DFT results

r2SCAN+rVV10 predicts that a (010) slab of Hg3Rh (Cmmm) has a surface energy σ of 0.6 J/m2.
PBEsol gives a (21-30) slab of hexagonal NbSi2 a surface energy σ of 2.4 J/m2.
r2SCAN+rVV10 predicts that a (01-12) slab of SnPrNaS3 (P3m1) has a surface energy σ of 0.5 J/m2.
r²SCAN gives the (01-13) surface of Ti3Nb2C3N2 (P-3m1) a surface energy σ of 2.0 J/m2.
r²SCAN gives a (106) slab of Sn6ZnMg5Sb12 (I-4) (remark: may be polar) a surface energy σ of 0.5 J/m2.
r²SCAN gives a (0001) slab of Mo3Ga4Mn2BeZnO16 (P3m1) (remark: may be polar) a surface energy σ of 1.1 J/m2.
r2SCAN+rVV10 predicts that a (10-1) slab of NbTlI3Br2Cl (P1) has a surface energy σ of 0.2 J/m2.
r2SCAN+rVV10 gives the (101) surface of NaGaGeSe4 (I-4) (remark: may be polar) a surface energy σ of 0.5 J/m2.
r²SCAN gives a (110) slab of Si11As4 (F-43m) (remark: may be polar) a surface energy σ of 1.3 J/m2.
r²SCAN predicts that a (110) slab of Nb7Zr (P4/mmm) has a surface energy σ of 2.1 J/m2.
r²SCAN gives the (120) surface of CsAlSeS (P21/c) a surface energy σ of 0.2 J/m2.
r2SCAN+rVV10 predicts that a (001) slab of In3LiAs2Se2 (P-4m2) has a surface energy σ of 0.5 J/m2.
r²SCAN gives a (001) slab of Zn2HgK2GeTe6 (C2/c) a surface energy σ of 0.2 J/m2.
r²SCAN gives a (111) slab of SnBi12O20 (I23) a surface energy σ of 0.6 J/m2.
r2SCAN+rVV10 predicts that a (0001) slab of K3C4S (R-3m) has a surface energy σ of 0.1 J/m2.
r2SCAN+rVV10 gives a (011) slab of NaKSb2Se4 (P1) a surface energy σ of 0.2 J/m2.
r²SCAN predicts that the (3-1-21) surface of Pb3Sb4O9 (R3) has a surface energy σ of 0.2 J/m2.
r²SCAN gives a (11-22) slab of rosiaite-type CaSb2O6 a surface energy σ of 1.2 J/m2.
r²SCAN gives a (20-21) slab of NbZr2C3 (P63/mmc) (remark: perhaps lowered by a distortion) a surface energy σ of 2.5 J/m2.
r²SCAN predicts that a (011) slab of AgBa2F8 (Immm) (remark: perhaps lowered by a distortion) has a surface energy σ of 0.3 J/m2.
PBEsol predicts that a (100) slab of ScNb2MoC3H (P4/mmm) has a surface energy σ of 1.8 J/m2.
r2SCAN+rVV10 predicts that a (10-1) slab of Ga3OCl5 (P-1) has a surface energy σ of 0.2 J/m2.
r²SCAN gives a (100) slab of Mo3C2 (Fddd) a surface energy σ of 1.7 J/m2.
r²SCAN gives the (102) surface of Cu2S (P43212) a surface energy σ of 0.4 J/m2.
r²SCAN predicts that a (100) slab of ScHoS3 (Pnma) has a surface energy σ of 0.9 J/m2.
r²SCAN gives the (001) surface of Tl2Pb2Zr2TaNbO12 (Pm) (remark: perhaps lowered by a distortion) a surface energy σ of 0.8 J/m2.
r²SCAN predicts that a (102) slab of Ga2MgSiP4 (I-42m) has a surface energy σ of 0.9 J/m2.
r2SCAN+rVV10 predicts that a (001) slab of RhBiSe (Pbca) has a surface energy σ of 0.9 J/m2.
r²SCAN predicts that a (111) slab of half-Heusler NiScSb (no spin) (remark: may be polar) has a surface energy σ of 1.8 J/m2.
r²SCAN predicts that a (120) slab of ThPb5K3F17 (Pm) has a surface energy σ of 0.4 J/m2.
r²SCAN gives a (101) slab of Pt2SeS (P-4m2) a surface energy σ of 0.8 J/m2.
r²SCAN gives a (114) slab of RuThAsO (P4/nmm) a surface energy σ of 1.3 J/m2.